Simulation summary

* rhombohedral LuGaO<sub>3</sub> (R-3c): MACE-MPA-0+D3(BJ) (machine-learned potential) lowest optical phonon at the zone centre (negative if imaginary) -127.1 cm⁻¹
* NaCl-type InTe, ε_[111] = -2%, uniaxial: r2SCAN lowest optical phonon at the zone centre (negative if imaginary) 82.31 cm⁻¹
* RbNaZn2As2 (P-3m1), on the lattice of RbNaZn2P2: PBEsol (remark: doubtful) static permittivity 14.7
* cubic Ag<sub>3</sub>VTe<sub>4</sub> (P-43m): PBEsol (remark: doubtful) mean electron mass 2.77 electron masses
* tetragonal SrRu<sub>2</sub>BGe<sub>2</sub> (P4/mmm): SOGGA calculated band gap 0.00 eV
* monoclinic In<sub>2</sub>Te<sub>5</sub> (C2/m), ε_[010] = +0.75%, uniaxial: HSE06+D3(BJ) calculated band gap 0.90 eV
* rhombohedral CdPb<sub>3</sub>S<sub>3</sub>Se (R3m): PET-MAD-S 1.6 (machine-learned potential) volume 25.6 Å³ per atom
* MnCo2Sn (Fm-3m), +3% uniaxial strain along [110], other dimensions held: HSE06 calculated band gap 0.00 eV
* orthorhombic Ta<sub>2</sub>O<sub>5</sub> (Pmmn), ε_[001] = +1%, uniaxial: PET-MAD-S 1.6 (machine-learned potential) energy relative to the unstrained cell 1.421 meV/atom, uniaxial stress, positive in tension 3.144 GPa
* Ag2ZnSiSSe3 (Cm), -2.4% biaxial strain in the (100) plane: PET-OMAD-S (machine-learned potential) energy relative to the unstrained cell 8.376 meV/atom, mean in-plane stress, positive in tension -2.489 GPa
* tetragonal Hf<sub>2</sub>MoIn (P4/mmm), 6 GPa: WC (remark: without LO-TO splitting) top optical phonon 206 cm⁻¹
* orthorhombic SnPtS<sub>2</sub>Se<sub>2</sub> (Imm2): PBEsol calculated smallest direct gap 0.545 eV
* tetragonal ZnAl<sub>2</sub>HfN<sub>4</sub> (I-42m): PBEsol mean electron mass 0.49 electron masses
* orthorhombic LaCu (Cmcm): PBEsol volume 23.6 Å³ per atom
* tetragonal Cs<sub>2</sub>PbF<sub>2</sub>At<sub>2</sub> (I4/mmm), 1.5 GPa: PBEsol static permittivity 24.9
* wurtz-stannite Cu<sub>2</sub>CdSiS<sub>4</sub>, ε_[010] = +1.5%, uniaxial: r2SCAN calculated band gap 1.44 eV [measured: unstrained Cu2CdSiS4 (orthorhombic, Pmn21): band gap 2.45 eV]